{"formula": "amorphous HfO2 surface bearing 6.7 OH groups per nm²", "case": "reaction O-H* + SiCl4 → O-SiCl3* + HCl, 1.19 nm² slab cell, gas phase at 10 Pa", "xc": "transition-state theory on r2SCAN+rVV10", "remark": "not checked against measurements; one patch of a glass that a learned potential made", "Arrhenius activation energy of desorption of the gaseous product (250 °C) [eV]": 0.24, "log10 of the prefactor of desorption of the gaseous product in s⁻¹ (250 °C)": 14.9, "log10 of the rate constant of desorption of the gaseous product in s⁻¹ (250 °C)": 12.6}